{"formula": "melt-quenched amorphous InGaZnO4 (quench rate 3 K/ps)", "case": "In atom (neighbours O at 2.06, 2.10, 2.11 and 2.13 Å; nearest metal Zn at 3.21 Å; 4.26 Å from the defect) at an O vacancy (charge +1; the missing O was bonded to 1 Ga and 2 Zn; nearest metals Ga at 1.5 Å, Zn at 2.0 Å, Zn at 2.0 Å, Ga at 2.9 Å and Ga at 3.0 Å)", "xc": "LAK on r2SCAN geometries", "remark": "not checked against measurements; a learned potential made the glass; the isotropic part lacks core polarization; this form is never the stable one in HSE06", "isotropic ¹¹⁵In hyperfine coupling [MHz]": 159, "principal ¹¹⁵In hyperfine value (smallest in size) [MHz]": 156, "principal ¹¹⁵In hyperfine value (middle in size) [MHz]": 157, "principal ¹¹⁵In hyperfine value (largest in size) [MHz]": 165}
{"formula": "amorphous indium gallium zinc oxide with an atomic ratio of In:Ga:Zn = 4:1:1", "case": "In atom (neighbours O at 2.15, 2.15, 2.20 and 2.48 Å; nearest metal Zn at 2.93 Å; 3.68 Å from the defect) with the most spin in its sphere at an O vacancy holding one H (charge 0; as H on metal; the missing O was bonded to 3 In and 1 Zn; nearest metals Zn at 1.6 Å, In at 2.1 Å, In at 2.2 Å, In at 3.6 Å and In at 3.6 Å)", "xc": "DFT-r2SCAN", "remark": "not checked against measurements; a learned potential made the glass; this method's Ga and In couplings were 30 to 70% too small in two measured radicals; the isotropic part lacks core polarization; this form is never the stable one in HSE06", "isotropic ¹¹⁵In hyperfine coupling [MHz]": 4590, "principal ¹¹⁵In hyperfine value (smallest in size) [MHz]": 4501, "principal ¹¹⁵In hyperfine value (middle in size) [MHz]": 4502, "principal ¹¹⁵In hyperfine value (largest in size) [MHz]": 4768}